Calculated properties

| crystal | space group | functional | formation enthalpy [eV per atom] |
|---|---|---|---|
| In(OH)3·H2O | Pc | r2SCAN+rVV10 | -1.28 |
| MnFeO3 (manganese iron oxide) | Pnma | r2SCAN+rVV10 | -1.89 |
| Li5NiSb2 | Pmmn | r2SCAN meta-GGA | -0.54 |
| CrKO8Si3 | Cm | r2SCAN meta-GGA | -2.71 |
| grattarolaite (Fe3O3(PO4)) | R3m | r2SCAN+U+rVV10 | -1.95 |
| CaMg2Mn6P6 (calcium magnesium manganese phosphide) | P-3m1 | r2SCAN+rVV10 | -0.75 |
| Bi3C4Cl5O8 | P1 | r2SCAN+D4 | -1.21 |
| ThPb intermetallic | P6322 | r2SCAN meta-GGA | -0.28 |
| TaFeP (tantalum iron phosphide) | F-43m | r2SCAN meta-GGA | -0.56 |
| CePt2Sn2 | P4/nmm | r2SCAN meta-GGA | -0.92 |
| rubidium monophosphide (RbP) | P212121 | LAK | -0.53 |
| Cu2HgS4Si | Pmn21 | r2SCAN+rVV10 | -0.50 |
| AlIRb2S2 | Cccm | HSEsol | -1.47 |
| Bi2S2SrTe2 | R-3m | r2SCAN+rVV10 | -0.94 |
| NiMnF8 (nickel manganese fluoride) | C2/m | r2SCAN+U | -1.90 |
| Th2RhAgPb2 intermetallic | P63mc | r2SCAN meta-GGA | -0.56 |